{"formula": "V2AlC", "sg": "P63/mmc", "case": "Zn on V's site", "xc": "optB86b-vdW on r2SCAN geometries", "remark": "not checked against measurements", "heat of solution of zinc (references: bulk Zn and bulk V) [eV]": 2.71}
{"formula": "single interstitial Ir atom in a-ZrSiO₄", "case": "charge +1, Fermi level at mid-gap, mean over cells' lowest sites", "xc": "HSE06 on r2SCAN geometries", "remark": "not checked against measurements; a learned potential made the glass", "E_sol vs. isolated Ir atom [eV]": -3.99}
{"formula": "cubic OsAl", "sg": "No. 221", "case": "Arᵢ center, most stable site, Ar next to 4 Al and 2 Os, host Os displaced off the lattice sites, Ar taken from Ar gas", "xc": "r²SCAN", "remark": "not checked against measurements; the small cell strains the interstitial, raising its energy", "energy of solution ΔE_sol (ZPE not included) [eV]": 12.53, "solution energy E_sol including zero-point energy [eV]": 12.58}
{"formula": "hexagonal MoC", "sg": "No. 187", "case": "Taᵢ center", "xc": "PBEsol on r2SCAN geometries", "remark": "not checked against measurements; it pushes an atom of Mo off its site", "E_sol(Ta) vs. bulk Ta [eV]": 8.29}
{"formula": "interstitial Ni in organosilicate glass (SiCOH) where methyl groups number one-third of the Si atoms", "case": "charge 0, mean over cells' lowest sites", "xc": "HSE06 on r2SCAN geometries", "remark": "not checked against measurements; the glass is a bond-switching model", "E_sol vs. isolated Ni atom [eV]": -0.71}
{"formula": "single interstitial P atom in a-Hf₄₁Si₁₁N₄₈", "case": "relaxed from the largest voids, mean over sites", "xc": "RPBE on r2SCAN geometries", "remark": "not checked against measurements; a learned potential made the glass", "E_sol vs. bulk P [eV]": -0.61}
{"formula": "one extra Ag atom in amorphous SiC:H containing 42% H", "case": "charge 0, mean over cells' lowest sites", "xc": "PBEsol on r2SCAN geometries", "remark": "not checked against measurements; the glass is a bond-switching model", "E_sol vs. bulk Ag [eV]": 2.24, "E_sol vs. isolated Ag atom [eV]": -0.85}
{"formula": "TiC", "sg": "Fm-3m", "case": "interstitial Pd", "xc": "PBEsol on r2SCAN geometries", "remark": "not checked against measurements; it pushes an atom of C off its site", "E_sol(Pd) vs. bulk Pd [eV]": 6.40}
{"formula": "TiSi₂O₆ in the amorphous state", "case": "one Ar atom, at one cell's lowest site, centred 3.07 Å from the nearest atom of the undisturbed glass, closest contact Ar to O 3.14 Å", "xc": "PBE0-D3(BJ) on r2SCAN+rVV10 geometries", "remark": "not checked against measurements; a learned potential made the glass", "solution energy (relative to the free gas, negative if bound) [eV]": -0.23}
{"formula": "TiSi", "sg": "Pnma", "case": "interstitial Ta", "xc": "optB86b-vdW on r2SCAN geometries", "remark": "not checked against measurements; it pushes an atom of Ti off its site", "E_sol(Ta) vs. bulk Ta [eV]": 5.38}
{"formula": "cubic Mo₃Al", "sg": "No. 223", "case": "Mn_Mo center, rich limits set by the pure elements or spontaneous vacancies, ignoring other compounds", "xc": "PBEsol on r2SCAN geometries", "remark": "not checked against measurements", "heat of solution of bulk manganese at the Mo-rich limit [eV]": 0.61, "heat of solution of bulk manganese at the Al-rich limit [eV]": 0.29}
{"formula": "single interstitial Re atom in a-Ni₅₀Zr₅₀", "case": "relaxed from the largest voids, mean over sites", "xc": "PBEsol on r2SCAN geometries", "remark": "not checked against measurements; a learned potential made the glass", "E_sol vs. bulk Re [eV]": 0.50}